Calculations on YCu$_3$Ge$_2$ (Cmcm) with DFT-r2SCAN yield a magnetic moment of 0.00 Bohr magnetons per atom.

Calculations on Co$_3$Cu$_4$ (I4/mmm) with DFT-r2SCAN yield a D$_{calc}$ of 9.13 g/cm^3, an energy of cohesion of 4.20 eV per atom and a Fermi-level density of states of 0.47 per eV per atom.

With r²SCAN+rVV10, we obtain for ZnFeAl$_2$Te$_6$ (P2) a ΔE$_f$ of -0.36 eV per atom.

With r²SCAN+U, we obtain for LiV$_2$O$_2$F$_2$ (I4$_1$md) a D$_{calc}$ of 3.79 g/cm^3 and an energy above the convex hull of competing phases of 113 meV per atom.

Calculations on Y$_2$ZnRuO$_6$ (Pmmm) with DFT-r2SCAN yield a ΔE$_f$ of -2.42 eV per atom.

Calculations on GeW$_2$O$_7$ (P$\bar{1}$) with r²SCAN+U+rVV10 yield a D$_{calc}$ of 8.51 g/cm^3.

With DFT-r2SCAN, we obtain for CaCuSn (P6$_3$/mmc) a magnetic moment of 0.00 Bohr magnetons per atom.

Calculations on AgFeF5 (C2/c) with r²SCAN+U yield an E(lowest non-altermagnetic order) − E(lowest altermagnetic order) of -28.9 meV per magnetic atom.

With r²SCAN+rVV10, we obtain for Ba2Mn2Zn2As2Te3 (I-4m2) a bulk modulus B of 48 GPa.

Calculations on Mg$_2$(SO$_4$)S (P$\bar{1}$) with r²SCAN+rVV10 yield a D$_{calc}$ of 2.75 g/cm^3, an energy above the convex hull of competing phases of 81 meV per atom and an energy of cohesion of 4.66 eV per atom.

Calculations on RbSrNbO4 (P212121) with DFT-r2SCAN yield a D$_{calc}$ of 4.52 g/cm^3, an energy above the convex hull of competing phases of 14 meV per atom and an energy of cohesion of 5.76 eV per atom.

Calculations on the (310) facet of Nb$_3$Ni (Pm$\bar{3}$n) (spin-restricted) with DFT-r2SCAN yield a workfunction of 3.93 eV.